Compound & Space group & Case & Method & Remark & Formation enthalpy [eV] \\
\hline
2H-MoSe2 & - & neutral Se vacancy defect, 24-atom supercell, Se-rich conditions & PET-OMat-S+D3(BJ) (machine-learned potential) & - & 3.28 \\
NiTi2 & Fm-3m & neutral Ni-on-Ti antisite, 24-atom cell, Ti-rich & PBE & - & -0.66 \\
tetragonal MoCrAl & I4mm & neutral Mo vacancy defect, supercell size: 27 atoms, reference: pure elements & RPBE & doubtful: it includes the strain energy of another functional's geometry & 2.23 \\
Ba2NbTiO6 & P4/mmm & neutral O interstitial, 30-atom cell, from the pure elements & MACE-MPA-0 (machine-learned potential) & - & -0.62 \\
Sn2Si5Ge7 & Imm2 & neutral Sn-on-Si antisite (site 1 of 3), 28-atom cell, from the pure elements & PBEsol & - & 0.17 \\
La2NCl3 & Ibam & neutral N interstitial, 24-atom cell, from the pure elements & PBEsol+D3 & doubtful: it includes the strain energy of another functional's geometry & 1.51 \\
cubic In3Te4 & Fd-3m & neutral In vacancy defect (4-fold site), 28-atom supercell, In-rich conditions & r2SCAN+D3(BJ)-ATM & doubtful: it includes the strain energy of another functional's geometry & 0.06 \\
tetragonal ordered Ba0.5Sr0.5TiO3 & P4mm & neutral Li interstitial defect, supercell size: 30 atoms, reference: pure elements & optB88-vdW & doubtful: it includes the strain energy of another functional's geometry & 0.73 \\
tetragonal CuIn2O4 & I41/amd & neutral Cu vacancy defect, supercell size: 28 atoms, reference: pure elements & PET-OMat-S (machine-learned potential) & - & 2.82 \\
orthorhombic FeCo2Pt & Pmmm & neutral Co vacancy defect, supercell size: 32 atoms, reference: pure elements & PET-OMat-S (machine-learned potential) & - & 1.68 \\
trigonal ordered MoS1.25Se0.75 & P3m1 & neutral S vacancy defect (site 1 of 5), supercell size: 36 atoms, reference: pure elements & rev-vdW-DF2 & - & 3.29 \\
tetragonal Hf2CN & P4/mmm & neutral Hf vacancy defect (next to 2 C and 4 N), supercell size: 32 atoms, reference: pure elements & PBE & doubtful: it includes the strain energy of another functional's geometry & 4.27 \\